amorphous HfO<sub>2</sub> bearing 6.7 OH groups per square nanometer, surface Hf atom (bonded to 6 O, and to N of the adsorbate; 3.0 Å below the adsorbate-free surface's top heavy atom) beside the adsorbed product of the step O-H* + Hf(NMe2)4 → O-Hf(NMe2)3* + HNMe2, coverage 0.84 per nm² by PBEsol ΔSCF on r²SCAN+rVV10 geometries (remark: its lab check passed, but had no case like this; one small patch, and a learned potential made the glass; its calibration, in a metal, may not carry over; the product may have lower forms; less sure for a transition metal in a compound) => binding energy E<sub>b</sub> of the hafnium 4f7/2 level with respect to the vacuum level of the surface without adsorbates (calibrated to one measured line) 20.66 eV